Calculated properties

We ran PBEsol+D3(BJ) on gallium-site cadmium (next to 3 As and 1 P) in Ga₃AlPAs₃ (Pmm2, No. 25) (1 in 12) (remark: doubtful: it includes the strain energy of another functional's geometry) and found that its substitution energy is 1.26 eV.
We ran rev-vdW-DF2 on the (100) facet of SrCd₂Ge₂ (I4/mmm, No. 139) (6.7 Å film) and found that its work function is 3.99 eV.
We ran r²SCAN on gallium-site tin (next to 4 N) in Ga₃Al₂N₄P (Cm, No. 8) (1 in 9) and found that its substitution energy is 2.86 eV.
When the (110) facet of Nb₅C₂ (C2/c, No. 15) (10.0 Å film) is calculated with PBEsol, the work function is 3.98 eV.